DFT results

Calculations on Sc2NiCu6 in C2/m with DFT-r2SCAN yield a heat of formation of -0.16 eV/atom.